Calculations on a (110) slab of NpTe (neptunium monotelluride) [Fm-3m] (film 6.5 angstroms in thickness) with DFT-r2SCAN yield a net moment of 2.42 μB/atom.
Calculations on a (110) slab of CrIr5 [P4/mmm] (film 7.6 angstroms in thickness) with DFT-r2SCAN yield a net moment of 0.33 μB/atom.
Calculations on a (100) slab of Rb4IrO4 [I4/m] (film 16.3 angstroms in thickness) with HLE16 (remark: not the ground state) yield a net moment of 0.33 μB/atom.
With PBEsol+SOC, we obtain for the (110) surface of AmP [Fm-3m] (11.9 Å film) a net moment of 2.82 μB/atom.
Calculations on a thin (001)-oriented layer of CoNi2Al2 (approximately 7 Å thick, indexed in the ordered unit cell, with Cu on the outermost Ni sites) with DFT-r2SCAN yield a net moment of 0.08 μB/atom.
Calculations on the (110) surface of RhNiCuZn [F-43m] (4.1 Å film) with DFT-r2SCAN yield a net moment of 0.27 μB/atom.
With LDA+U, we obtain for a sheet of VOF2 [Imm2] (3 layers) a net moment of 0.25 μB/atom.
Calculations on a (001) slab of Cr2Rh3Pt4 [C2/m] (film 15.3 angstroms in thickness) with DFT-r2SCAN (remark: not the ground state; doubtful) yield a net moment of 0.34 μB/atom.
Calculations on a (110) slab of HfZr3VN5 [I4mm] (film 4.5 angstroms in thickness) with DFT-PBEsol (remark: not the ground state) yield a net moment of 0.06 μB/atom.
With WC, we obtain for a (0001) slab of Li2NiO2 [P-3m1] (film 9.9 angstroms in thickness) a net moment of 0.40 μB/atom.
Calculations on a thin (11-20)-oriented layer of Gd2O3 (gadolinia) (thickness of about 7 Å, with substitution of the outermost Gd by Ga) with DFT-PBEsol yield a net moment of 1.40 μB/atom.
With DFT-HSE06, we obtain for a thin (001)-oriented layer of Pt6Ni2Al (approximately 8 Å thick, indexed in the ordered unit cell, with Ir on the outermost Pt sites) (remark: doubtful) a net moment of 0.57 μB/atom.
Calculations on a (110) slab of ZrMoO4 [I41/amd] (film 7.0 angstroms in thickness) with HISS yield a net moment of 0.33 μB/atom.
Calculations on Co5Cu2 [C2/m] with BLYP yield a net moment of 1.09 μB/atom.
Calculations on TiBrClI [P21/m] with rev-vdW-DF2 (remark: doubtful: the cell's symmetry or starting geometry may have kept it from a lower structure) yield a net moment of 0.04 μB/atom.
Calculations on a (001) slab of MnNi2 [I41/amd] (film 16.2 angstroms in thickness) with DFT-PBEsol yield a net moment of 1.45 μB/atom.
Calculations on a (100) film of V3Mo (about 9 Å thick ({100} on the underlying cubic axes), with Cr for the outermost V) with DFT-r2SCAN (remark: doubtful) yield a net moment of 0.63 μB/atom.
Calculations on CoRuCu10 [Cm] with DFT (LDA) yield a net moment of 0.15 μB/atom.
Calculations on a two-dimensional crystal of VTe3 [P21/m] (number of layers: 2) with vdW-DF-C09 yield a net moment of 0.13 μB/atom.
Calculations on a (110) slab of Mn4Co3Ni [P4/mmm] (film 4.0 angstroms in thickness) with DFT-HSE06 yield a net moment of 3.06 μB/atom.
Calculations on a thin (110)-oriented layer of Fe4IrAl5 (ca. 8 Å thick) with DFT-r2SCAN yield a net moment of 0.98 μB/atom.
Calculations on RuCoCu4Au3 [Imm2] with DFT-HSE06 yield a net moment of 0.46 μB/atom.
With DFT-PBEsol, we obtain for a thin (110)-oriented layer of Fe4Ir (slab thickness ca. 9 Å, Miller indices {310} in the underlying cubic lattice, Ru substitution at the outermost Fe positions) a net moment of 1.71 μB/atom.
With MS-B86bl, we obtain for the (110) surface of PdNi4Cu4 [I4/mmm] (10.7 Å film) a net moment of 0.33 μB/atom.
Calculations on a (010) slab of FeCo6Ni2 [Immm] (film 11.0 angstroms in thickness) with DFT-r2SCAN yield a net moment of 1.73 μB/atom.
Calculations on Ir4CoAl5 [P4/mmm] with BEEF-vdW yield a net moment of 0.04 μB/atom.
Calculations on Co3PtNi2 [P3m1] with DFT-HSE06 yield a net moment of 1.30 μB/atom.
Calculations on Sc5TiIn6 [Immm] with DFT-r2SCAN (remark: doubtful) yield a net moment of 0.32 μB/atom.
Calculations on MoFe2B4 [Immm] with DFT-PBEsol yield a net moment of 0.20 μB/atom.
With DFT-PBEsol, we obtain for CaPdMnGe2 [I-4m2] a net moment of 0.59 μB/atom.
With DFT-r2SCAN, we obtain for a (100) slab of BaUTe4 [C2/m] (film 12.3 angstroms in thickness) a net moment of 0.43 μB/atom.
With BEEF-vdW, we obtain for RbSmSe2 [R-3m] a net moment of 1.25 μB/atom.